First-principles data

formula & system & theory & remark & result \\
\hline
gaseous WF2(OH) & name: difluoro(hydroxo)tungsten & r²SCAN-D4//ωB97X-D3(BJ) & not checked against measurements & anion vertical electron detachment energy (VEDE) 1.10 eV \\
gaseous Ni(NH3) & name: amminenickel & ωB97M-V//ωB97X-D3(BJ) & not checked against measurements; an electronic state is unsure & vertical detachment energy (VDE) of the anion as a loosely bound fragment complex 1.15 eV \\
gaseous GaH3(NH3) & name: amminetrihydridogallium & PBE0-D3(BJ)//ωB97X-D3(BJ) & not checked against measurements; the ion is at best metastable & vertical detachment energy (VDE) of the anion as a loosely bound fragment complex 1.17 eV \\
gaseous BCl(NH3) & name: amminechloroboron & PBE0-D3(BJ)//ωB97X-D3(BJ) & not checked against measurements; the ion is at best metastable & vertical detachment energy (VDE) of the anion as a loosely bound fragment complex 1.86 eV \\